When As2Ba2Bi2CaCd2Mg [#8] is calculated with HSE06, the average Bi-site bond length (first coordination sphere) is 2.908 Å.
We ran GGA-PBEsol on CoFePt5 [#160] ([0001] axis strained uniaxially by +1%) and found that its unit-cell edge length a is 2.707 Å, its lattice parameter c is 46.82 Å, its calculated density is 18.28 g/cm^3, its average nearest-neighbour interatomic distance is 2.621 Å, its shortest center-to-vertex distance in the Co coordination polyhedron is 2.585 Å and its longest Co bond length in the first coordination shell is 2.707 Å.
When 4H-SZn [#186] ((11-20) plane strained biaxially by +0.5%) is calculated with r²SCAN, the median of the energy distribution of optical transitions is 6.817 eV, the strain energy per atom is 0.335 meV per atom and the avg. in-plane stress (+ = tension) is 0.708 GPa.
When O9Sc2Sr3Zr [#164] is calculated with TM (remark: doubtful: it includes the strain energy of another functional's geometry), the E_f is -3.05 eV/atom.
We ran GGA-PBEsol on Co2CsSe2 [#139] and found that its atomic volume is 21.0 Å3/atom.
When Ba3InO [Pm-3m] is calculated with HSE06, the density of states N(E) averaged over approximately EF ± 0.2 eV is 0.809 states/eV per atom.
We ran HSE06+D3(BJ) on C15H7Cl2N4O2 [#14] (under 0.5 GPa) (remark: doubtful: the cell isn't fully relaxed) and found that its calculated bandgap is 0.78 eV.
When Bi2Ni8P [#71] is calculated with PET-OMat-S (machine-learned potential) (remark: without LO-TO splitting), the highest phonon wavenumber at q = 0 (without LO–TO splitting) is 368 cm^-1.
We ran MACE-MPA-0 (machine-learned potential) on AuO2Sb [#166] ((0001) plane strained biaxially by -1%) and found that its strain energy per atom is 1.005 meV per atom and its avg. in-plane stress (+ = tension) is -0.924 GPa.
We ran GGA-PBEsol on AgCd2MgTe4 [#40] (cell parameters taken from MgAgZn2Te4) and found that its density of states N(E) averaged over approximately EF ± 0.4 eV is 0.391 states/eV per atom.
When Ga4HfMoV [#119] is calculated with r2SCAN+SOC, the density of states N(E) averaged over approximately EF ± 0.2 eV is 0.509 states/eV per atom.
We ran PET-OMat-S (machine-learned potential) on Sr2Cu2TiSe5 [C2/m] (remark: without LO-TO splitting) and found that its highest phonon wavenumber at q = 0 (without LO–TO splitting) is 214 cm^-1.
We ran HSE06 on O3SnSr [#74] ([010] axis strained uniaxially by +2.4%) (remark: doubtful) and found that its direction-averaged hole mass mh (harmonic mean) is 1.610 mₑ.
We ran r²SCAN on wurtzite HgSe [#186] and found that its ΔE relative to the B1 phase is -131.8 meV per atom.
We ran r²SCAN on GaIn3N2Sb2 [#6] and found that its calculated bandgap is 0.00 eV.
When NbWCu2Rh2 [Imm2] is calculated with GGA-PBEsol, the density of states N(E) averaged over approximately EF ± 0.2 eV is 0.997 states/eV per atom.